Computed values

bare Ru(0001) surface, surface Ru atom (bonded to 9 Ru, and to Cl and Ta of the adsorbate; 0.1 Å above the adsorbate-free surface's top heavy atom; one of 2 alike) beside intact adsorbed TaCl5, adsorbate coverage of 0.99 per nm² by r²SCAN+rVV10 => shortest bond length Ru-Ru 2.64 Å, longest bond length Ru-Ru 2.77 Å, bond length Ru-Cl (to the adsorbate) 2.44 Å, bond length Ru-Ta (to the adsorbate) 2.93 Å